Computed values

WNbTe4, two-dimensional structure by DFT (LDA) => E_vac − EF 5.07 eV
NbSSe, two-dimensional structure by DFT-PBE (remark: doubtful) => E_vac − EF 5.63 eV
tantalum(IV) sulfide (TaS2), two-dimensional structure by vdW-DF-C09 => E_vac − EF 5.19 eV
PbGeSe2Te, two-dimensional structure, keeping the PbSnSe2Te lattice by DFT (LDA) (remark: doubtful) => E_vac − EF 5.98 eV
molybdenum(IV) telluride (MoTe2), two-dimensional structure, +6% in-plane biaxial strain by DFT-PBE => E_vac − EF 4.74 eV
ReSSe, sheet by DFT (LDA) (remark: doubtful) => E_vac − EF 4.48 eV
Nb2WMoS6Se2, two-dimensional structure by MS2 => E_vac − EF 6.06 eV
CrCoSeTe, two-dimensional structure by revPBE (remark: doubtful) => E_vac − EF 4.21 eV
FeCoO4, two-dimensional structure by DFT-PBE => E_vac − EF 7.51 eV
NbSnS4, two-dimensional structure by DFT-r2SCAN => E_vac − EF 5.78 eV
NbTe2, sheet by DFT-PBE => E_vac − EF 5.02 eV
ZrSnSe2Te2, two-dimensional structure, +3% in-plane biaxial strain by DFT-PBEsol (remark: doubtful) => E_vac − EF 5.56 eV